Computed values

At the a fit to the RPA's screening (on r2SCAN's bands) level, orthorhombic Li2AcInSe4 in Ama2, No. 40 shows a screening wavenumber of 1.18 Å⁻¹.

According to r2SCAN+rVV10, tetragonal LiAlSiTe4 in I-4, No. 82 has an E_f of -0.5 eV/atom.

At the r2SCAN level, monoclinic Sr6Ge2OS in P2_1/c, No. 14 shows a mass per unit volume of 4.02 g cm⁻³ and a cohesive energy per atom of 3.85 eV/atom.

According to r2SCAN, triclinic CsSc22C17 in P-1, No. 2 has a rigidity modulus of 58 GPa and an elastic modulus (E) of 148 GPa.

According to r2SCAN+rVV10, rhombohedral Sb2TeSe2 in R3m, No. 160 has an E_f of -0.2 eV/atom.

According to HSE06, monoclinic Ag2Nb3O7F3 in P2_1, No. 4 has a calculated Eg (direct) of 3.05 eV and a calculated fundamental gap including spin–orbit effects of 2.96 eV.

At the r2SCAN level, rhombohedral Li2BaMg2SiTe2 in R-3m, No. 166 shows a mass per unit volume of 3.68 g cm⁻³, an E_hull (compound itself excluded from the hull) of 71 meV per atom and a cohesive energy per atom of 3.21 eV/atom.

According to r2SCAN, tetragonal Sc10Zr10Ru15Ag9Si in I4, No. 79 has a mass per unit volume of 8.21 g cm⁻³, an E_hull (compound itself excluded from the hull) of 44 meV per atom, a cohesive energy per atom of 5.51 eV/atom and a Fermi-level density of states of 0.31 per eV per atom.

According to r2SCAN, ScTiN2 in P4/mmm has a magnetic moment per atom of 0.0 μ_B/atom.

At the HSE06 level, hexagonal gallium(II) sulfide in P-62c, No. 190 shows a calculated Eg (direct) of 2.78 eV. As measured, GaS (hexagonal layered, P63/mmc) has a smallest direct gap of 3.1 eV.

At the HSE06 level, vaterite-type lutetium borate in C2/c, No. 15 shows a magnetic moment per atom of 0.0 μ_B/atom.

According to r2SCAN-L, tetragonal TiRh3Al2 in P4/nmm, No. 129 has a mass per unit volume of 8.16 g cm⁻³.